Computed values

| crystal | symmetry | functional | result |
|---|---|---|---|
| AgGa₃ | Pmm2 | r2SCAN | imaginary dielectric function ε_2 (interband only) at 3 eV 11; imaginary dielectric function ε_2 (interband only) at 5 eV 2.6 |
| La₆SiP₂Se₃ | C2/m | r2SCAN+rVV10 | imaginary dielectric function ε_2 (interband only) at 3 eV 7.1; imaginary dielectric function ε_2 (interband only) at 5 eV 7.7 |
| MgScSe2 | P-3m1 | r2SCAN | imaginary dielectric function ε_2 (interband only) at 0.5 eV 11; imaginary dielectric function ε_2 (interband only) at 0.75 eV 28; imaginary dielectric function ε_2 (interband only) at 1 eV 14; imaginary dielectric function ε_2 (interband only) at 1.25 eV 8.8; imaginary dielectric function ε_2 (interband only) at 1.5 eV 0.97; imaginary dielectric function ε_2 (interband only) at 2 eV 1.3 |
| Pd8CuGa2 | Immm | r2SCAN | imaginary dielectric function ε_2 (interband only) at 3 eV 11; imaginary dielectric function ε_2 (interband only) at 5 eV 5.2 |
| Nb₂Rh₃In₂ | R3̄m | r2SCAN | imaginary dielectric function ε_2 (interband only) at 0.5 eV 46; imaginary dielectric function ε_2 (interband only) at 0.75 eV 43; imaginary dielectric function ε_2 (interband only) at 1 eV 33; imaginary dielectric function ε_2 (interband only) at 1.25 eV 25; imaginary dielectric function ε_2 (interband only) at 1.5 eV 22; imaginary dielectric function ε_2 (interband only) at 2 eV 19 |
| Sc₂RhAg | P4/mmm | r2SCAN | imaginary dielectric function ε_2 (interband only) at 3 eV 9.7; imaginary dielectric function ε_2 (interband only) at 5 eV 7.8 |
| RaGa₂ | P6/mmm | r2SCAN | imaginary dielectric function ε_2 (interband only) at 3 eV 12; imaginary dielectric function ε_2 (interband only) at 5 eV 6.7 |
| La₂Au₃Al₄Si₂ | Cmmm | r2SCAN | imaginary dielectric function ε_2 (interband only) at 0.5 eV 48; imaginary dielectric function ε_2 (interband only) at 0.75 eV 41; imaginary dielectric function ε_2 (interband only) at 1 eV 31; imaginary dielectric function ε_2 (interband only) at 1.25 eV 28; imaginary dielectric function ε_2 (interband only) at 1.5 eV 20; imaginary dielectric function ε_2 (interband only) at 2 eV 14 |
| Ni₂AlSi | P2₁ | r2SCAN | imaginary dielectric function ε_2 (interband only) at 0.5 eV 23; imaginary dielectric function ε_2 (interband only) at 0.75 eV 15; imaginary dielectric function ε_2 (interband only) at 1 eV 13; imaginary dielectric function ε_2 (interband only) at 1.25 eV 17; imaginary dielectric function ε_2 (interband only) at 1.5 eV 23; imaginary dielectric function ε_2 (interband only) at 2 eV 23 |
| Ni3RhZn4 | Pmmm | r2SCAN | imaginary dielectric function ε_2 (interband only) at 0.5 eV 34; imaginary dielectric function ε_2 (interband only) at 0.75 eV 31; imaginary dielectric function ε_2 (interband only) at 1 eV 32; imaginary dielectric function ε_2 (interband only) at 1.25 eV 28; imaginary dielectric function ε_2 (interband only) at 1.5 eV 25; imaginary dielectric function ε_2 (interband only) at 2 eV 18 |
| HfZrBiP | P-6m2 | r2SCAN | imaginary dielectric function ε_2 (interband only) at 3 eV 16; imaginary dielectric function ε_2 (interband only) at 5 eV 8.9 |
| Sc₃ZrZn₂ | P4/mmm | r2SCAN | imaginary dielectric function ε_2 (interband only) at 0.5 eV 58; imaginary dielectric function ε_2 (interband only) at 0.75 eV 31; imaginary dielectric function ε_2 (interband only) at 1 eV 25; imaginary dielectric function ε_2 (interband only) at 1.25 eV 20; imaginary dielectric function ε_2 (interband only) at 1.5 eV 17; imaginary dielectric function ε_2 (interband only) at 2 eV 17 |
| Nb12AuAl3 | Pmmm | r2SCAN | imaginary dielectric function ε_2 (interband only) at 3 eV 20; imaginary dielectric function ε_2 (interband only) at 5 eV 11 |
| Sc₂NbRu₅Si₂ | P4/mbm | r2SCAN | imaginary dielectric function ε_2 (interband only) at 3 eV 26; imaginary dielectric function ε_2 (interband only) at 5 eV 14 |
| Hg | R3̄m | r2SCAN | imaginary dielectric function ε_2 (interband only) at 3 eV 18; imaginary dielectric function ε_2 (interband only) at 5 eV 1.9 |
| YCuC | C2/m | r2SCAN | imaginary dielectric function ε_2 (interband only) at 0.5 eV 37; imaginary dielectric function ε_2 (interband only) at 0.75 eV 31; imaginary dielectric function ε_2 (interband only) at 1 eV 22; imaginary dielectric function ε_2 (interband only) at 1.25 eV 18; imaginary dielectric function ε_2 (interband only) at 1.5 eV 16; imaginary dielectric function ε_2 (interband only) at 2 eV 13 |
| SrPdAuGa₂ | P4/nmm | r2SCAN | imaginary dielectric function ε_2 (interband only) at 0.5 eV 82; imaginary dielectric function ε_2 (interband only) at 0.75 eV 54; imaginary dielectric function ε_2 (interband only) at 1 eV 37; imaginary dielectric function ε_2 (interband only) at 1.25 eV 30; imaginary dielectric function ε_2 (interband only) at 1.5 eV 21; imaginary dielectric function ε_2 (interband only) at 2 eV 14 |
| Y2Al | I4/mmm | r2SCAN | imaginary dielectric function ε_2 (interband only) at 0.5 eV 44; imaginary dielectric function ε_2 (interband only) at 0.75 eV 53; imaginary dielectric function ε_2 (interband only) at 1 eV 44; imaginary dielectric function ε_2 (interband only) at 1.25 eV 26; imaginary dielectric function ε_2 (interband only) at 1.5 eV 15; imaginary dielectric function ε_2 (interband only) at 2 eV 17 |
| LaY₂Ga | P4/mmm | r2SCAN | imaginary dielectric function ε_2 (interband only) at 0.5 eV 27; imaginary dielectric function ε_2 (interband only) at 0.75 eV 32; imaginary dielectric function ε_2 (interband only) at 1 eV 37; imaginary dielectric function ε_2 (interband only) at 1.25 eV 28; imaginary dielectric function ε_2 (interband only) at 1.5 eV 30; imaginary dielectric function ε_2 (interband only) at 2 eV 19 |
| LaAuGa₅ | P4/mmm | r2SCAN | imaginary dielectric function ε_2 (interband only) at 0.5 eV 75; imaginary dielectric function ε_2 (interband only) at 0.75 eV 57; imaginary dielectric function ε_2 (interband only) at 1 eV 51; imaginary dielectric function ε_2 (interband only) at 1.25 eV 34; imaginary dielectric function ε_2 (interband only) at 1.5 eV 29; imaginary dielectric function ε_2 (interband only) at 2 eV 31 |
| Eu₃Ga₂ | C2/c | r2SCAN | imaginary dielectric function ε_2 (interband only) at 0.5 eV 51; imaginary dielectric function ε_2 (interband only) at 0.75 eV 41; imaginary dielectric function ε_2 (interband only) at 1 eV 30; imaginary dielectric function ε_2 (interband only) at 1.25 eV 25; imaginary dielectric function ε_2 (interband only) at 1.5 eV 22; imaginary dielectric function ε_2 (interband only) at 2 eV 14 |
| SrPtSn | C2/m | r2SCAN | imaginary dielectric function ε_2 (interband only) at 3 eV 7.1; imaginary dielectric function ε_2 (interband only) at 5 eV 5.9 |
| La₄IrAsSe₂ | P2/m | r2SCAN+rVV10 | imaginary dielectric function ε_2 (interband only) at 0.5 eV 26; imaginary dielectric function ε_2 (interband only) at 0.75 eV 7.4; imaginary dielectric function ε_2 (interband only) at 1 eV 3.7; imaginary dielectric function ε_2 (interband only) at 1.25 eV 2.7; imaginary dielectric function ε_2 (interband only) at 1.5 eV 3.0; imaginary dielectric function ε_2 (interband only) at 2 eV 3.9 |
| CuRuO₃ | Im3̄ | r2SCAN+U | imaginary dielectric function ε_2 (interband only) at 0.5 eV 28; imaginary dielectric function ε_2 (interband only) at 0.75 eV 7.8; imaginary dielectric function ε_2 (interband only) at 1 eV 2.2; imaginary dielectric function ε_2 (interband only) at 1.25 eV 2.8; imaginary dielectric function ε_2 (interband only) at 1.5 eV 4.4; imaginary dielectric function ε_2 (interband only) at 2 eV 5.7 |